Computed values

formula; system; method; remark; result
reaction Ru(C2H5)Cp(CO)2* → Ru(C2H4)Cp(CO)2* + H* on Ru(10-15); -; harmonic transition-state theory on RPBE//rev-vdW-DF2; -; "log10 of the forward rate coefficient in s⁻¹ at 200 °C 0.7; log10 of the forward rate coefficient in s⁻¹ at 300 °C 2.8; log10 of the forward rate coefficient in s⁻¹ at 400 °C 4.2; log10 of the reverse rate constant in s⁻¹ at 300 °C, per site at unit coverages -8.4; log₁₀ of the surface reaction probability per collision from the gas phase at 300 °C -10.3"
elementary step CH₂CH* + * → C₂H₂* + H* on Mo(321); -; harmonic transition-state theory on RPBE//rev-vdW-DF2; -; "log10 of the forward rate coefficient in s⁻¹ at 200 °C 12.7; log10 of the forward rate coefficient in s⁻¹ at 300 °C 12.8; log10 of the forward rate coefficient in s⁻¹ at 400 °C 12.9; log10 of the reverse rate constant in s⁻¹ at 300 °C, per site at unit coverages 2.2"
reaction Rh(cod)(Cp)* → Rh(cyclo[CCHCHCHCH])(cod)* + H* on Rh(111) precovered with 5.1 H per nm²; 1.57 nm² cell, cod: 1,5-cyclooctadiene; harmonic transition-state theory on RPBE//rev-vdW-DF2; "the barrier may be too high, as the path starts above the reactants' lowest state; may be too fast, as any rise to the separated fragments isn't counted; the reactant is unbound in this method, so this means little"; "log10 of the forward rate coefficient in s⁻¹ at 200 °C 8.2; log10 of the forward rate coefficient in s⁻¹ at 300 °C 9.1; log10 of the forward rate coefficient in s⁻¹ at 400 °C 9.7"
surface step Ir(C₂H₄)(acac)* → Ir(C₂H₄)* + acac* on the Ir(211) surface; acac: acetylacetonate; harmonic transition-state theory on optB88-vdW//rev-vdW-DF2; the same calculation in rev-vdW-DF2 missed its lab check on barriers; "log10 of the forward rate coefficient in s⁻¹ at 200 °C 8.1; log10 of the forward rate coefficient in s⁻¹ at 300 °C 8.8; log10 of the forward rate coefficient in s⁻¹ at 400 °C 9.4; log10 of the reverse rate constant in s⁻¹ at 300 °C, per site at unit coverages 4.2"
dissociation of adsorbed SiBrCl₂ into adsorbed SiBrCl and adsorbed Cl on the Si-terminated (021) surface of C49-TiSi₂ (indexed with a < c < b); -; harmonic transition-state theory on optB88-vdW//rev-vdW-DF2; "the same calculation in rev-vdW-DF2 missed its lab check on barriers; the saddle has no imaginary mode on a rigid slab; the barrier may be too low, as DFT didn't follow the whole path"; "log10 of the forward rate coefficient in s⁻¹ at 200 °C 7.6; log10 of the forward rate coefficient in s⁻¹ at 300 °C 8.4; log10 of the forward rate coefficient in s⁻¹ at 400 °C 9.0; log10 of the reverse rate constant in s⁻¹ at 300 °C, per site at unit coverages 3.9"
H atom transfer from adsorbed CHOH to the Si-terminated Mo₃Si(110) surface, leaving COH*; -; harmonic transition-state theory on r2SCAN+rVV10//rev-vdW-DF2; the same calculation in rev-vdW-DF2 missed its lab check on barriers; "log10 of the forward rate coefficient in s⁻¹ at 200 °C 5.4; log10 of the forward rate coefficient in s⁻¹ at 300 °C 6.9; log10 of the forward rate coefficient in s⁻¹ at 400 °C 8.0; log10 of the reverse rate constant in s⁻¹ at 300 °C, per site at unit coverages 10.0"
*SiH₃CH₃ → *SiH₂CH₃ + *H on t-MoSi₂(112) (tetragonal phase, Si-terminated); -; harmonic transition-state theory on optB88-vdW//rev-vdW-DF2; the same calculation in rev-vdW-DF2 missed its lab check on barriers; "log10 of the forward rate coefficient in s⁻¹ at 200 °C 7.5; log10 of the forward rate coefficient in s⁻¹ at 300 °C 8.2; log10 of the forward rate coefficient in s⁻¹ at 400 °C 8.7; log10 of the reverse rate constant in s⁻¹ at 300 °C, per site at unit coverages -0.1; log₁₀ of the surface reaction probability per collision from the gas phase at 300 °C -3.4"
elementary step CH₃CH₂CH₂CH* + * → CH₃CH₂CH₂C* + H* on Co(0001); -; harmonic transition-state theory on RPBE//rev-vdW-DF2; -; "log10 of the forward rate coefficient in s⁻¹ at 200 °C 13.0; log10 of the forward rate coefficient in s⁻¹ at 300 °C 13.1; log10 of the forward rate coefficient in s⁻¹ at 400 °C 13.1; log10 of the reverse rate constant in s⁻¹ at 300 °C, per site at unit coverages 8.4"